Calculated properties

tetragonal BaZnSe₂ in P4₂/m by MACE-MPA-0 (machine-learned potential) -> elastic constant C44 12.95 GPa, Poisson's ratio (Hill average) 0.298, longitudinal speed of sound in a polycrystal 3.111 km/s, transverse speed of sound in a polycrystal 1.670 km/s, elastic Debye temperature 166.8 K